Simulation summary

DFT (r2SCAN) gives CuMgZnAlS4 (space group I-4) a modulus of elasticity in shear of 31 GPa and a modulus of elasticity of 82 GPa.
r2SCAN+rVV10 predicts that Ca2F6Pb (space group I4/mmm) has a modulus of elasticity in shear of 36 GPa and a modulus of elasticity of 95 GPa.
DFT (r2SCAN) predicts that In2Mo3Nb3O12 (space group Pmm2) has a modulus of elasticity in shear of 39 GPa and a modulus of elasticity of 102 GPa.
DFT (r2SCAN) gives HfZrOs4Si2 (space group P4/mmm) a modulus of elasticity in shear of 114 GPa and a modulus of elasticity of 299 GPa.
DFT (r2SCAN) gives Be2C3Ti2 (space group R-3m) a modulus of elasticity in shear of 219 GPa and a modulus of elasticity of 504 GPa.
DFT (r2SCAN) gives Fe2Co3Pd5 (space group P4/mmm) a modulus of elasticity in shear of 75 GPa and a modulus of elasticity of 199 GPa.
DFT (r2SCAN) gives GaGd2O7Ta (space group Imma) a modulus of elasticity in shear of 98 GPa and a modulus of elasticity of 252 GPa.
r2SCAN+rVV10 gives Sc4Mg3CdSb4Te4 (space group P4/mmm) a modulus of elasticity in shear of 34 GPa and a modulus of elasticity of 87 GPa.
r2SCAN+rVV10 predicts that ordered YMg0.5Cd1.5AsSe2 (space group Cm) has a modulus of elasticity in shear of 20 GPa and a modulus of elasticity of 54 GPa.
r2SCAN+rVV10 gives ordered Mg0.5Cd0.5GeN2 (space group Pc) a modulus of elasticity in shear of 83 GPa and a modulus of elasticity of 214 GPa.
DFT (r2SCAN) predicts that CaSc7Ta2C6Cl6 (space group C2/m) has a modulus of elasticity in shear of 62 GPa and a modulus of elasticity of 151 GPa.
r2SCAN+rVV10 gives As2CuGaK2 (space group P42/m) a modulus of elasticity in shear of 11 GPa and a modulus of elasticity of 28 GPa.
DFT (PBEsol) predicts that C15CaSrTh2Y8 (space group P2/m) has a modulus of elasticity in shear of 49 GPa and a modulus of elasticity of 125 GPa.
r2SCAN+rVV10 predicts that AlF6HSr2 (space group Pnma) has a modulus of elasticity in shear of 19 GPa and a modulus of elasticity of 52 GPa.
r2SCAN+rVV10 gives Li4HgCdSn2S8 (space group P1) a modulus of elasticity in shear of 12 GPa and a modulus of elasticity of 31 GPa.
DFT (r2SCAN) gives B2Ni2VW (space group Pmn21) a modulus of elasticity in shear of 185 GPa and a modulus of elasticity of 463 GPa.